Computed values

Cu$_{3}$Mn$_{2}$O$_{8}$ (P-1); r²SCAN+U shifted to the HSE06 gap; calculated onset above band gap: 0.05 eV; onset of direct absorption at 10 per μm: 2.70 eV; direct absorption at 589 nm: 0.00 per μm; efficiency of an ideal solar cell 0.5 μm thick by direct absorption: 9.4 %